Zinc-site aluminum next to a sulfur monovacancy in zinc blende ZnS (F-43m, cubic) (charge -1, atom: Zn with 3 S at 2.44 to 2.95 Å and 1 Al at 2.49 Å, 1.7 Å from the defect) was studied in r²SCAN, where its ground-state partial charge on zinc from Bader analysis equals 0.29 e and its shift in the QTAIM atomic charge of Zn from its value in the defect-free crystal equals -0.65 e.
An In atom (with a share of the trapped electrons; neighbours O at 2.06, 2.12, 2.18 and 2.38 Å; nearest metal In at 2.71 Å; 3.91 Å from the defect) at interstitial H (charge -1; as a hydroxyl; nearest metals In at 2.4 Å, Ga at 2.6 Å, In at 2.6 Å, In at 2.7 Å and In at 2.8 Å) in amorphous indium-gallium oxide (3:1 In:Ga) was studied in LAK ΔSCF on r2SCAN geometries (remark: not checked against measurements; a learned potential made the glass; it may ionize in a larger cell; metals trap two of the electrons, and in HSE06 such forms are almost never as stable as charge +1; without the cell's charged background, about 0.2 eV higher per unit of positive charge), where its In 3d binding energy relative to the average for indium in the defect-free film equals -0.92 eV.
Within HISS, silicon-site boron next to silicon-site carbon in β-Si3N4 (P63/m, hexagonal) (spin state with total moment 2 μB for defect charge +1 and 1 μB for defect charge 0, metastable form of the defect at charge +1) (remark: this method missed its lab check) is found to have a (+1/0) defect level above the top of the valence band of 0.77 eV and a (+1/0) defect level below the bottom of the conduction band of 5.86 eV.
The etch step (*Ge)2(*GeH)Si(OH) + HF(g) + HF(g) → (*Ge)(*GeH)SiF(OH) + *GeH + HF(g) (HF breaking the Si-Ge back bond, with a second HF as the proton's relay) on Si0.5Ge0.5(100) with coadsorbed OH (on every dimer Si) and H (on every dimer Ge) in an alternating-side pattern along the row (fourfold-coordinated Si, initially 1.66 Å from O and 2.39/2.39/2.46 Å from its Ge neighbors, 2.39 Å bond dissociates, 1.22 nm² simulation cell) was studied in r2SCAN+rVV10 (remark: this method missed its lab check on barriers; one random arrangement of the alloy), where its intrinsic activation barrier (referenced to the adsorbed reactants) equals 1.43 eV, its relative TS energy (separated reactants = 0) equals 0.00 eV and its reverse activation energy relative to the adsorbed products equals 1.11 eV.